First-principles data

formula  space group  system  theory  result
Hf2ON2  C2/c, monoclinic  -  hybrid DFT (HSE06)  calculated band gap 3.2 eV
MgTi(BO3)2  R-3  -  DFT (r2SCAN)  volume 9 Å³/atom
CuSc2TaN4  P63/mmc, hexagonal  -  DFT (r2SCAN)  calculated band gap 0.6 eV
FeNi2Zn  Fm-3m, cubic  (1 1 1) facet  DFT (r2SCAN)  surface energy 2.1 J/m2
Hf3Ti4Fe16Sb  P-43m  -  DFT (r2SCAN)  volume 14 Å³/atom
YPd4Au7  P-1, triclinic  (2 -1 1) facet  DFT (r2SCAN)  surface energy 1.1 J/m2
Li5BiO  Pna21, orthorhombic  -  r²SCAN+rVV10  volume 15 Å³/atom
IrSF  R-3m, rhombohedral  -  r²SCAN+rVV10  calculated band gap 1.6 eV